DFT results

reaction of the HF2⁻ anion with Sc(OH)2(H2O)–NHSc(OH)2(H2O) (model compound for ScN) that cleaves the Sc–N linkage in water, with 3 extra explicit water molecules and 1 M etchant, route where the new group first attaches to the metal | LC-ωPBE-D3(BJ)/SMD//B3LYP-D4 (remark: this method missed its lab check; the metal has fewer neighbors than in many solids, so may react far more easily than its film; the metal may hold too few waters; ωB97M-V's barriers on metals are below measured ones; forms with a further bridge, which can be much lower, were left out) | Gibbs energy barrier at 25 °C (largest rise from the reactants or any minimum reached first) 50.1 kJ/mol | log10 of the Eyring rate per bond in s⁻¹ (25 °C, 1 mol/L of etchant) 4.0
PtCaAs (I41md), r2SCAN-optimized geometry | PBEsol + Boltzmann transport with a constant mean free path (remark: the same calculation in r2SCAN missed its lab check; so anisotropic that a polycrystal's value can lie far from the mean) | apparent carrier density from the size of the mean Hall coefficient at 295 K 1.86 ×10²² cm⁻³ | Hall mobility at 295 K per nm of mean free path 1.40 cm²/(V s)
gaseous SiH3OCH3, partial pressure 10 Pa in 100 Pa of N2 | unimolecular rate theory on CCSD(T)//PBE0-D3(BJ) (remark: the same calculation in ωB97M-V missed its lab check on main-group rates) | log10 of the total one-step unimolecular decomposition rate in s⁻¹ (100 °C) -24.3 | log10 of the total one-step unimolecular decomposition rate in s⁻¹ (200 °C) -16.3 | log10 of the total one-step unimolecular decomposition rate in s⁻¹ (300 °C) -11.0 | log10 of the total one-step unimolecular decomposition rate in s⁻¹ (400 °C) -7.4 | temperature at which the total one-step unimolecular decomposition rate reaches 0.01 s⁻¹ 625 °C
IGZO (P2/m), missing Zn atom, Ga and Zn ordered in rows, charge -1, spin 1/2, about Cs symmetry, nucleus: O with 3 In at 2.20 to 2.21 Å, with the most spin | r²SCAN on HSE06 geometries (remark: this charge is never the stable one; in a test radical the isotropic part was over 25% off the all-electron value) | isotropic ¹⁷O hyperfine coupling a -80.1 MHz | axial ¹⁷O hyperfine coupling b (A∥ = a + 2b) -97.1 MHz
tetragonal (P4mm) KNbO3(001) sandwiched between RuO2-terminated SrRuO3(001) electrodes under short-circuit conditions, monodomain ferroelectric of 17 cation planes with KO terminations, cubic-perovskite-type SrRuO3 epitaxially strained to it, atomically sharp interfaces | LDA on r²SCAN+rVV10 geometries (remark: the same calculation in HSE06 missed its lab check; sensitive to spin; a band edge may be pinned at the Fermi level) | electron barrier (interface that the polarization points away from) 0.86 eV | electron barrier (interface that the polarization points toward) 0.05 eV | hole barrier (interface that the polarization points away from) 0.65 eV | hole barrier (interface that the polarization points toward) 1.47 eV
O vacancy with added H near the amorphous SiO2/amorphous InGaZnO4 interface (model 2), 1.3 Å deep in a-InGaZnO4, measured from interface 2 | r²SCAN (remark: one site in one model; a lower structure may be missing; the passivant doesn't stay bonded at the defect; binding against interstitial H probably comes from the glass's unlike sites, not an attraction; its depth differs with its charge; not checked against measurements) | binding energy (positive if bound) relative to interstitial H 5.0 Å into the amorphous InGaZnO4 (Fermi level at mid-gap of amorphous InGaZnO4) 0.86 eV
Hf_Si in IrSi(011) (Si termination, depth 1.5 Å), indexed with b < a < c | BEEF-vdW on rescaled rev-vdW-DF2 geometries (remark: the same calculation in rev-vdW-DF2 missed its lab check on pure metals; a whole plane shifted sideways, so it may depend on the slab's size) | substitution energy (Hf taken from solid Hf, Si returned to solid Si) 0.56 eV
Si-terminated NiSi2(111) with one Ni atom 3.8 Å below the surface replaced by Cu | rev-vdW-DF2 (remark: this method missed its lab check on pure metals) | substitution energy (Cu taken from solid Cu, Ni returned to ferromagnetic solid Ni) 1.83 eV
4H-silicon carbide, defect pair of a missing C atom and a missing Si atom, 4H polytype, charge -1, spin 1/2, on the quasi-cubic site of C and the quasi-cubic site of Si, about Cs symmetry, nucleus: Si with 4 C at 1.78 to 1.91 Å, 3.69 Å from the atom with the most spin, mean of 2 alike | HSE06 (remark: the isotropic part lacks core polarization) | isotropic ²⁹Si hyperfine coupling a 4.97 MHz | axial ²⁹Si hyperfine coupling b (A∥ = a + 2b) -0.27 MHz
non-crystalline In–Ga–Zn oxide with [In]:[Ga]:[Zn] = 5:1:6, O atom (bonded to 1 In and 3 Zn; 3.87 Å from the defect) at an O vacancy holding two H (charge +2; as one H on metal and a hydroxyl; the missing O was bonded to 2 In and 1 Ga; nearest metals Ga at 1.7 Å, In at 2.1 Å, Zn at 3.2 Å, In at 3.3 Å and Zn at 3.4 Å) | HSE06 on r²SCAN geometries (remark: such values missed their lab check; a learned potential made the glass) | quadrupole coupling C_Q of ¹⁷O 3.19 MHz
B_i at the Σ5 (210)[001] STGB of CsCl-type RuAl, Γ = 1/1.19 atoms/nm² | RPBE (remark: not checked against measurements) | segregation energy from an interstitial site in bulk RuAl (negative if bound) (most stable site) -1.15 eV
Cl-doped amorphous In-Ga-O (one Cl_O, In:Ga = 2:1), O site with d(O–Ga) = 1.85 Å and d(O–In) = 2.07, 2.11 Å in the defect-free cell, εF at CBM, μ = ½E(Cl2) and ½E(O2) | DD-PBE0 (remark: a learned potential made the glass; not checked against measurements; one site in one model; may include the glass's own relaxation) | formation energy (charge +1) 2.18 eV | formation energy (charge -1) 4.65 eV